formula  case  method  remark  result
PtS₂ monolayer on a polar CuInP₂S₆ monolayer  cells: √3×√3 on 1×1, rotation: 30°, strained to fit: polar layer, its dipole: away from PtS₂, its contact side: without Cu  rev-vdW-DF2 with spin-orbit coupling  not checked against measurements  VBM energy difference ΔE_VBM (PtS₂ minus polar layer) 0.305 eV; vacuum-aligned VBM of PtS₂ (vacuum taken below the polar layer) -5.718 eV; conduction band discontinuity, Ec(PtS₂) − Ec(polar layer) 0.291 eV; conduction band minimum of PtS₂ relative to the vacuum level below the polar layer -4.174 eV
Si₃N₄ on (111)-oriented silicon  heterointerface 2  HISS  one small model of the interface; the same calculation in HSE06 missed its lab check  valence band edge of Si relative to that of amorphous Si₃N₄ 1.60 eV; conduction band edge offset between Si and amorphous Si₃N₄ (positive when the Si edge is lower) 2.27 eV
stack of nitrided SiO2 on Si(110)  heterointerface 1  HSE06  one small model of the interface; this method missed its lab check  valence band edge of Si relative to that of amorphous SiO₂ 3.48 eV; conduction band edge offset between Si and amorphous SiO₂ (positive when the Si edge is lower) 2.87 eV
WS₂ monolayer on a polar CuInP₂S₆ monolayer  2×2 overlayer on a 1×1 polar substrate strained to fit, Cu side up, substrate P↑ (toward WS₂)  r²SCAN+rVV10  not checked against measurements  VBM energy difference ΔE_VBM (WS₂ minus polar layer) 0.291 eV; vacuum-aligned VBM of WS₂ (vacuum taken below the polar layer) -6.414 eV; conduction band discontinuity, Ec(WS₂) − Ec(polar layer) 0.530 eV; conduction band minimum of WS₂ relative to the vacuum level below the polar layer -4.478 eV
PtSe₂ monolayer on a polar CuInP₂Se₆ monolayer  √3×√3 overlayer rotated by 30° on a 1×1 polar layer strained to match it, the polar layer's out-of-plane polarization pointing into PtSe₂, which sits on the side holding the Cu  HSE06 on r²SCAN+rVV10 geometries  not checked against measurements  VBM energy difference ΔE_VBM (PtSe₂ minus polar layer) 0.131 eV; vacuum-aligned VBM of PtSe₂ (vacuum taken below the polar layer) -6.277 eV; conduction band discontinuity, Ec(PtSe₂) − Ec(polar layer) -0.115 eV; conduction band minimum of PtSe₂ relative to the vacuum level below the polar layer -4.341 eV
monolayer WS2 on a polar monolayer of α-In2Se3-type Ga2S3  2×2 on √3×√3 cells, rotated by 30°, the polar layer strained to fit, the polar layer's dipole towards WS2, which lies on its fourfold side  HSE06 on r²SCAN+rVV10 geometries  not checked against measurements  VBM energy difference ΔE_VBM (WS₂ minus polar layer) -0.058 eV; vacuum-aligned VBM of WS₂ (vacuum taken below the polar layer) -7.675 eV; conduction band discontinuity, Ec(WS₂) − Ec(polar layer) -0.368 eV; conduction band minimum of WS₂ relative to the vacuum level below the polar layer -5.361 eV
stack of HfO2/SiO2 on Si(001) (model 2)  interface 2, the first interface of SiO2 with HfO2  TASK  one small model of the interface; the same calculation in HSE06 missed its lab check  ΔEV, EV(a-SiO₂) − EV(a-HfO₂) -0.57 eV; E_CBM(a-HfO₂) − E_CBM(a-SiO₂) -2.61 eV
HfSe₂ monolayer supported on a polar α-In₂Se₃-like Ga₂Se₃ monolayer  1×1/1×1 stacking, polar layer strained to match, polarization pointing toward HfSe₂ on its tetrahedral side  rev-vdW-DF2  not checked against measurements; rough, as the gap is nearly or fully closed  VBM energy difference ΔE_VBM (HfSe₂ minus polar layer) -0.487 eV; vacuum-aligned VBM of HfSe₂ (vacuum taken below the polar layer) -6.505 eV; conduction band discontinuity, Ec(HfSe₂) − Ec(polar layer) -1.018 eV; conduction band minimum of HfSe₂ relative to the vacuum level below the polar layer -6.020 eV
stack of orthorhombic HfO2(100) on amorphous Al2O3  heterointerface 2  TASK  one small model of the interface; the same calculation in HSE06 missed its lab check  valence band offset (VBM of orthorhombic HfO2 less that of amorphous Al2O3) -0.59 eV; conduction band offset (CBM of amorphous Al2O3 less that of orthorhombic HfO2) 0.90 eV
a stack of HfO2/SiO2 on Si0.5Ge0.5(001) strained to Si  interface 1, the upper (001) face of Si0.5Ge0.5 against SiO2  HISS  one small model of the interface; the alloy is an ordered stand-in; the same calculation in HSE06 missed its lab check  valence band offset, E_VBM(Si₀.₅Ge₀.₅) − E_VBM(a-SiO₂) 5.02 eV; CBO, CBM of a-SiO₂ minus CBM of Si₀.₅Ge₀.₅ 2.54 eV
MoSe₂ monolayer supported on a polar α-In₂Se₃-like Ga₂Se₃ monolayer  2×2 on √3×√3 R30°, polar layer lattice-matched by strain and polarized away from MoSe₂, contact on its octahedral side  optB86b-vdW  not checked against measurements  VBM energy difference ΔE_VBM (MoSe₂ minus polar layer) 0.609 eV; vacuum-aligned VBM of MoSe₂ (vacuum taken below the polar layer) -4.443 eV; conduction band discontinuity, Ec(MoSe₂) − Ec(polar layer) 1.071 eV; conduction band minimum of MoSe₂ relative to the vacuum level below the polar layer -2.903 eV
monolayer H-MoTe2 on a polar monolayer of CuInP2S6  √3×√3 on 1×1 cells, rotated by 30°, the polar layer strained to fit, the polar layer's dipole away from H-MoTe2, which lies on its side without the Cu  rev-vdW-DF2  not checked against measurements  valence band offset (H-MoTe2's edge minus the polar layer's) 1.250 eV; valence band edge of H-MoTe2 relative to the vacuum below the polar layer -4.758 eV; conduction band offset (H-MoTe2's edge minus the polar layer's) 0.749 eV; conduction band edge of H-MoTe2 relative to the vacuum below the polar layer -3.603 eV
stack of Al2O3 on Ga-terminated GaAs(001)  interface 1, the upper cation-terminated (001) face of GaAs against Al2O3  HISS  one small model of the interface; the same calculation in HSE06 missed its lab check  valence band offset, E_VBM(GaAs) − E_VBM(a-Al₂O₃) 3.27 eV; CBO, CBM of a-Al₂O₃ minus CBM of GaAs 1.62 eV
stack of orthorhombic Hf0.5Zr0.5O2(100) on amorphous Al2O3  heterointerface 2  HSE06  one small model of the interface; this method missed its lab check  valence band offset (VBM of orthorhombic Hf0.5Zr0.5O2 less that of amorphous Al2O3) -0.47 eV; conduction band offset (CBM of amorphous Al2O3 less that of orthorhombic Hf0.5Zr0.5O2) 0.35 eV
a stack of Hf0.5Zr0.5O2/SiO2 on Si(001)  interface 4, the lower (001) face of Si against SiO2  r²SCAN  one small model of the interface; the same calculation in HSE06 missed its lab check  valence band edge of Si relative to that of amorphous SiO₂ 3.19 eV; conduction band edge offset between Si and amorphous SiO₂ (positive when the Si edge is lower) 2.42 eV
all-amorphous Y₂O₃/SiO₂ layer stack  heterointerface 1  HISS  one small model of the interface; the same calculation in HSE06 missed its lab check  ΔEV, EV(a-Y₂O₃) − EV(a-SiO₂) 1.65 eV; E_CBM(a-SiO₂) − E_CBM(a-Y₂O₃) 1.01 eV